Simulation summary

| Formula | System | Method | Remark | Result |
|---|---|---|---|---|
| low-density amorphous InGaZnO₄ (5.53 g/cm³) with one O atom replaced by Cl | avg. over sites | HSE06 hybrid DFT | a learned potential made the glass; not checked against measurements; the sites that gave a value needn't be typical | energy of the oxygen vacancy filling reaction with half a molecule of Cl₂ (defect charge 0 unfilled and +1 filled, Fermi level at the conduction band minimum, negative if favoured) -1.62 eV; energy of the oxygen vacancy filling reaction with half a molecule of Cl₂ (defect charge +2 unfilled and +1 filled, Fermi level at the conduction band minimum, negative if favoured) -1.85 eV |
| Cl on O's site in amorphous In-Ga oxide (In:Ga = 3:1) | at an O site originally bonded to Ga at 1.84 Å, Ga at 1.88 Å, In at 2.18 Å | HISS | a learned potential made the glass; not checked against measurements; one site in one model | energy of the oxygen vacancy filling reaction with half a molecule of Cl₂ (defect charge 0 unfilled and +1 filled, Fermi level at the conduction band minimum, negative if favoured) -1.72 eV; energy of the oxygen vacancy filling reaction with half a molecule of Cl₂ (defect charge +2 unfilled and +1 filled, Fermi level at the conduction band minimum, negative if favoured) -2.06 eV |
| Cl_O defect in a-In-Ga-Zn-O with a cation ratio of In:Ga:Zn = 1:1:4 | O site, original bond lengths 1.84 Å (Ga), 1.99 Å (Zn), 2.18 Å (In), 2.25 Å (Zn) | r2SCAN meta-GGA | a learned potential made the glass; not checked against measurements; one site in one model | energy of the oxygen vacancy filling reaction with half a molecule of Cl₂ (defect charge 0 unfilled and +1 filled, Fermi level at the conduction band minimum, negative if favoured) -2.27 eV; energy of the oxygen vacancy filling reaction with half a molecule of Cl₂ (defect charge +2 unfilled and +1 filled, Fermi level at the conduction band minimum, negative if favoured) -2.27 eV |
| N_O defect in a-In-Ga-Zn-O with a cation ratio of In:Ga:Zn = 2:1:2 | original O-site coordination: 1 Zn + 2 In at 1.98, 2.08 and 2.09 Å, respectively | r2SCAN meta-GGA | a learned potential made the glass; not checked against measurements, and a related check on crystals missed; one site in one model | energy of the oxygen vacancy filling reaction with half a molecule of N₂ (defect charge 0 unfilled and -1 filled, Fermi level at the conduction band minimum, negative if favoured) 0.77 eV; energy of the oxygen vacancy filling reaction with half a molecule of N₂ (defect charge +2 unfilled and -1 filled, Fermi level at the conduction band minimum, negative if favoured) 1.48 eV |
| fluorine incorporated in place of oxygen in an amorphous In-Zn-O network (In-to-Zn ratio of 2 to 1) | on a fourfold-coordinated O site with In (2.11, 2.14, 2.16 Å) and Zn (2.39 Å) neighbors in the pristine host | HSE06 hybrid DFT | a learned potential made the glass; not checked against measurements; one site in one model | energy of the oxygen vacancy filling reaction with half a molecule of F₂ (defect charge 0 unfilled and +1 filled, Fermi level at the conduction band minimum, negative if favoured) -5.50 eV; energy of the oxygen vacancy filling reaction with half a molecule of F₂ (defect charge +2 unfilled and +1 filled, Fermi level at the conduction band minimum, negative if favoured) -3.54 eV |
| Cl_O defect in a-In-Ga-Zn-O with a cation ratio of In:Ga:Zn = 1:1:2 | avg. over sites | DD-PBE0 | a learned potential made the glass; not checked against measurements | energy of the oxygen vacancy filling reaction with half a molecule of Cl₂ (defect charge +2 unfilled and +1 filled, Fermi level at the conduction band minimum, negative if favoured) -2.74 eV |
| fluorine substituting for oxygen in amorphous Ga₂O₃ | avg. over sites | HISS | a learned potential made the glass; not checked against measurements | energy of the oxygen vacancy filling reaction with half a molecule of F₂ (defect charge 0 unfilled and +1 filled, Fermi level at the conduction band minimum, negative if favoured) -3.50 eV; energy of the oxygen vacancy filling reaction with half a molecule of F₂ (defect charge +2 unfilled and +1 filled, Fermi level at the conduction band minimum, negative if favoured) -5.91 eV |
| N_O defect in a-In-Ga-Zn-O with a cation ratio of In:Ga:Zn = 10:1:1 | avg. over sites | r2SCAN meta-GGA | a learned potential made the glass; not checked against measurements, and a related check on crystals missed; the sites that gave a value needn't be typical | energy of the oxygen vacancy filling reaction with half a molecule of N₂ (defect charge 0 unfilled and -1 filled, Fermi level at the conduction band minimum, negative if favoured) 0.99 eV; energy of the oxygen vacancy filling reaction with half a molecule of N₂ (defect charge +2 unfilled and -1 filled, Fermi level at the conduction band minimum, negative if favoured) 1.59 eV |
| nitrogen incorporated in place of oxygen in an amorphous Ga-Zn-O network (Ga-to-Zn ratio of 1 to 5) | oxygen site, original nearest neighbors: Ga 1.82 Å, Zn 1.96 Å, Zn 2.02 Å, Zn 2.38 Å | DD-PBE0 | a learned potential made the glass; not checked against measurements, and a related check on crystals missed; one site in one model | energy of the oxygen vacancy filling reaction with half a molecule of N₂ (defect charge 0 unfilled and -1 filled, Fermi level at the conduction band minimum, negative if favoured) -0.38 eV; energy of the oxygen vacancy filling reaction with half a molecule of N₂ (defect charge +2 unfilled and -1 filled, Fermi level at the conduction band minimum, negative if favoured) -2.77 eV |
| nitrogen incorporated in place of oxygen in an amorphous In-Ga-O network (In-to-Ga ratio of 1 to 5) | site: O, original bonds: O–Ga 1.84 Å, O–Ga 1.84 Å, O–Ga 1.92 Å | HSE06 (relaxed in HSE06) | a learned potential made the glass; not checked against measurements, and a related check on crystals missed; one site in one model | energy of the oxygen vacancy filling reaction with half a molecule of N₂ (defect charge 0 unfilled and -1 filled, Fermi level at the conduction band minimum, negative if favoured) -1.09 eV; energy of the oxygen vacancy filling reaction with half a molecule of N₂ (defect charge +2 unfilled and -1 filled, Fermi level at the conduction band minimum, negative if favoured) -2.85 eV |